Computed values

1. fluorinated wurtzite ZnO(10-10), with 11.9 F per nm², surface Zn atom (bonded to 2 O and F, and to 2 Cl of the adsorbate; 1.5 Å below the adsorbate-free surface's top heavy atom) beside reacted ZrCl4 (split into Cl3F2Zr (with F2 from the slab, on O and Zn) and Cl (on Zn)), coverage 0.75 per nm²: r²SCAN ΔSCF on r²SCAN+rVV10 geometries (remark: its lab check passed, but had no case like this; the surface is metastable, as it has a lower form; its calibration, in a metal, may not carry over; other products may be lower) core-level Zn 2p3/2 binding energy (from the vacuum level of the adsorbate-free surface, calibrated to one measured line) 1028.90 eV